Te4Zr5 [I4/m], Na substitutional on Zr (Na(Zr)) (12-fold site), 1 in 15 / DFT-r2SCAN / substitution energy E_sub: 1.6 eV
Ca4SeTe3 [Cmmm], I substituting for Se, 1 in 4 / vdW-DF-cx (remark: doubtful: it includes the strain energy of another functional's geometry) / substitution energy E_sub: 1.1 eV
tetragonal zircon BiO4V, Er substitutional on Bi (Er(Bi)), 1 in 6 / DFT-PBEsol / substitution energy E_sub: -5.4 eV
AlCo7 [Fm-3m], Rh substitutional on Co (Rh(Co)) (next to 12 Co), 1 in 28 / PET-OMat-S (machine-learned potential) / substitution energy E_sub: 0.0 eV